Computed values

Calculations on diffusion of the Si vacancy along the Σ5 (210)[001] symmetric tilt grain boundary in fluorite NiSi2 with DFT (PBEsol) (remark: not checked against measurements) yield an energy change on moving the defect from bulk NiSi$_{2}$ to the boundary (negative if energetically favourable) of -0.04 eV. Calculations on diffusion of the Si self-interstitial along the metastable form of the coincidence interface of Si-terminated NiSi2(111) with N-terminated TiN(111) (lattices matched 7:12 by surface cells, in-plane rotation 10.9°, TiN lattice strained to fit by -2.8% and -2.8%) with DFT (PBEsol) (remark: the same calculation in r2SCAN missed its lab check; an idealized interface; the defect's lowest form includes an antisite, and might come apart; the clean interface may be only metastable) yield an energy change on moving the defect from bulk NiSi$_{2}$ to the boundary (negative if energetically favourable) of -4.27 eV. Calculations on diffusion of the Ni self-interstitial along the coincidence interface of Si-terminated NiSi2(111) with Si-terminated 3C-SiC(111) (lattices matched 9:13 by surface cells, in-plane rotation 13.9°, SiC lattice strained to fit by 2.9% and 2.9%) with RPBE (remark: the same calculation in r2SCAN missed its lab check; an idealized interface; the defect's lowest form includes an antisite, and might come apart) yield an energy change on moving the defect from bulk NiSi$_{2}$ to the boundary (negative if energetically favourable) of -1.54 eV.